First-principles data

Compound	Symmetry	Case	Theory	Maximum S²σ/τ at room temperature [×10¹⁰ W/(m K² s)]	Maximum S²σ/τ at 600 K [×10¹⁰ W/(m K² s)]	Maximum S²σ/τ at 900 K [×10¹⁰ W/(m K² s)]
Ca3Ta4O12F2	R-3m	electrons	r²SCAN with spin–orbit coupling	13	24	27
KSc2F7	Cmmm	electrons	HSE06 with spin–orbit coupling	8.7	22	35